Calculated properties

With r2SCAN, we obtain for Zr3O (R-3c) a width of the hyperbolic range of photon energy of 0.00 eV, a chroma C* of 3, a lightness L* of 78.1, a redness a* of 0.00, a yellowness b* of 3 and a least plasma energy over polarisations of 1.78 eV.